{"formula": "orthorhombic CrInMgS₄", "sg": "Imma", "xc": "DFT (r2SCAN)", "density [g/cc]": 3.67, "ΔE vs. competing phases [meV/atom]": 24, "energy of cohesion [eV/atom]": 3.90}
{"formula": "chalcopyrite copper gallium sulfide", "xc": "r2SCAN+rVV10", "density [g/cc]": 4.46, "ΔE vs. competing phases [meV/atom]": -67, "energy of cohesion [eV/atom]": 4.04, "experimental value": "density 4.35 g/cm³ (chalcopyrite)"}
{"formula": "Bi3SbS6", "sg": "P21/m", "xc": "r2SCAN+rVV10", "density [g/cc]": 6.02, "ΔE vs. competing phases [meV/atom]": 32, "energy of cohesion [eV/atom]": 3.28}
{"formula": "orthorhombic AlFeHf", "sg": "Amm2", "xc": "DFT (r2SCAN)", "density [g/cc]": 9.24, "ΔE vs. competing phases [meV/atom]": 9, "energy of cohesion [eV/atom]": 5.26, "N(EF) [per eV per atom]": 0.56}
{"formula": "hexagonal ordered Hf₀.₇₅Zr₀.₂₅", "sg": "P6̄m2", "xc": "DFT (r2SCAN)", "density [g/cc]": 11.50, "energy of cohesion [eV/atom]": 6.19, "N(EF) [per eV per atom]": 0.637}
{"formula": "hexagonal WScSi", "sg": "P6̄2m", "xc": "DFT (LDA)", "density [g/cc]": 8.91, "ΔE vs. competing phases [meV/atom]": 173, "N(EF) [per eV per atom]": 0.79}
{"formula": "triclinic Sn₂Hg₃Ag₄Se₉", "sg": "P1", "xc": "DFT (r2SCAN)", "density [g/cc]": 6.55, "ΔE vs. competing phases [meV/atom]": 19, "energy of cohesion [eV/atom]": 2.61}
{"formula": "orthorhombic Ga₂Ir₂Ca₃", "sg": "Pbcm", "xc": "DFT (r2SCAN)", "density [g/cc]": 6.93, "ΔE vs. competing phases [meV/atom]": -13, "energy of cohesion [eV/atom]": 4.39, "N(EF) [per eV per atom]": 0.38}
{"formula": "triclinic VZr₇Sr₈O₂₄", "sg": "P1̄", "xc": "r2SCAN0", "density [g/cc]": 5.49, "ΔE vs. competing phases [meV/atom]": 12}
{"formula": "monoclinic TiHg₇Cs₈H₈F₄₈", "sg": "Cm", "xc": "DFT (r2SCAN)", "density [g/cc]": 4.85, "ΔE vs. competing phases [meV/atom]": 3, "energy of cohesion [eV/atom]": 2.92}
{"formula": "tetragonal SnAc₂Te", "sg": "I4₁/amd", "xc": "DFT (r2SCAN)", "density [g/cc]": 7.36, "ΔE vs. competing phases [meV/atom]": -23, "energy of cohesion [eV/atom]": 4.54, "N(EF) [per eV per atom]": 0.12}
{"formula": "VSe5", "sg": "P-1", "xc": "r2SCAN+rVV10", "density [g/cc]": 5.16, "ΔE vs. competing phases [meV/atom]": 120, "energy of cohesion [eV/atom]": 3.39, "N(EF) [per eV per atom]": 0.13}
{"formula": "Sr2CrReO6", "sg": "Fm-3m", "xc": "DFT (r2SCAN)", "density [g/cc]": 7.11, "ΔE vs. competing phases [meV/atom]": -27, "energy of cohesion [eV/atom]": 5.77, "N(EF) [per eV per atom]": 0.26}
{"formula": "cubic HfSi₅₃", "sg": "F4̄3m", "xc": "hybrid DFT (HSE06)", "density [g/cc]": 2.51, "ΔE vs. competing phases [meV/atom]": 82}
{"formula": "monoclinic ordered Bi₂Te₂.₅S₀.₅", "sg": "Cm", "xc": "r2SCAN+rVV10", "density [g/cc]": 7.44, "ΔE vs. competing phases [meV/atom]": 28, "energy of cohesion [eV/atom]": 2.85}
{"formula": "hexagonal AuScGe", "sg": "P6₃mc", "xc": "DFT (r2SCAN)", "density [g/cc]": 9.33, "ΔE vs. competing phases [meV/atom]": -51, "energy of cohesion [eV/atom]": 4.56, "N(EF) [per eV per atom]": 0.14}
{"formula": "triple perovskite barium cobalt niobate", "xc": "DFT (r2SCAN)", "density [g/cc]": 6.48, "ΔE vs. competing phases [meV/atom]": -20, "energy of cohesion [eV/atom]": 6.24}
{"formula": "orthorhombic Cu₁₁Th₃", "sg": "Immm", "xc": "r2SCAN+rVV10", "density [g/cc]": 10.29, "ΔE vs. competing phases [meV/atom]": 18, "energy of cohesion [eV/atom]": 4.73, "N(EF) [per eV per atom]": 0.58}
{"formula": "rhombohedral Sc₄SiS₂", "sg": "R3̄m", "xc": "r2SCAN+rVV10", "density [g/cc]": 3.26, "ΔE vs. competing phases [meV/atom]": 171, "energy of cohesion [eV/atom]": 5.36, "N(EF) [per eV per atom]": 0.44}
{"formula": "La2PI2", "sg": "P-3m1", "xc": "vdW-DF3-opt2", "density [g/cc]": 5.40, "ΔE vs. competing phases [meV/atom]": -48, "N(EF) [per eV per atom]": 0.37}
{"formula": "monoclinic Zr₄HfO", "sg": "C2/c", "xc": "DFT (r2SCAN)", "density [g/cc]": 7.85, "ΔE vs. competing phases [meV/atom]": 24, "energy of cohesion [eV/atom]": 6.33, "N(EF) [per eV per atom]": 0.49}
{"formula": "monoclinic Zn₈Ag₂₃Mg₁₆", "sg": "P2", "case": "NSP calculation", "xc": "DFT (r2SCAN)", "density [g/cc]": 6.92, "energy of cohesion [eV/atom]": 2.38, "N(EF) [per eV per atom]": 0.252}
{"formula": "matlockite-type barium fluorochloride", "sg": "P4/nmm", "xc": "DFT (r2SCAN)", "density [g/cc]": 4.53, "ΔE vs. competing phases [meV/atom]": -54, "energy of cohesion [eV/atom]": 5.04, "experimental value": "density 4.51 g/cm³ (tetragonal, 291 K)"}
{"formula": "orthorhombic Al₂InN₃", "sg": "Cmc2₁", "xc": "DFT (r2SCAN)", "density [g/cc]": 4.89, "ΔE vs. competing phases [meV/atom]": 42, "energy of cohesion [eV/atom]": 5.07}